Crystal; Space group; Case; Functional; Remark; Result
SiC; F-43m; Si-site W impurity at the Lomer edge dislocation with C core, Burgers vector 1/2⟨110⟩, line along ⟨110⟩, glide plane (001), core structure: 5/7 ring, one defect per 12.3 Å of line; HSE06 on r²SCAN geometries; "the same calculation in r2SCAN missed its lab check in Si; may be much too strong, as the cell's other dislocations add to the shear; the crystal between the cell's cores is strongly sheared"; "Eb to the dislocation (Eb > 0 attractive), EF − E_VBM = 0.34 eV 0.83 eV; Eb to the dislocation (Eb > 0 attractive), EF − E_VBM = 2.18 eV 1.70 eV"
Si; Fd-3m; positive (interstitial-type) Frank partial with an Hf interstitial, Burgers vector 1/3⟨111⟩, line along ⟨110⟩, fault plane (111), core structure: 5/7 ring, with every atom fourfold, one defect per 15.4 Å of line; HSE06 on r²SCAN geometries; the same calculation in r2SCAN missed its lab check; "Eb to the dislocation (Eb > 0 attractive), EF − E_VBM = 0.19 eV 1.60 eV; Eb to the dislocation (Eb > 0 attractive), EF − E_VBM = 0.8 eV 2.08 eV"
GaAs; F-43m; Bi substituting for As at the As-core 60° perfect dislocation, Burgers vector 1/2⟨110⟩, line along ⟨110⟩, glide plane (111), core structure: glide set, with a 5/7 ring and a single period, one defect per 16.0 Å of line; DFT-r2SCAN; this method missed its lab check in Si; binding energy to the dislocation in charge state 0 (positive = attractive) 0.56 eV